[r2SCAN + transition-state theory] a-SnO2:H_i, 156-atom supercell, sample 5 (remark: a learned potential made the glass; not checked against measurements): proton-to-deuteron diffusion coefficient ratio at 100 °C = 1.7, proton-to-deuteron diffusion coefficient ratio at 200 °C = 1.6, proton-to-deuteron diffusion coefficient ratio at 300 °C = 1.5, proton-to-deuteron diffusion coefficient ratio at 400 °C = 1.4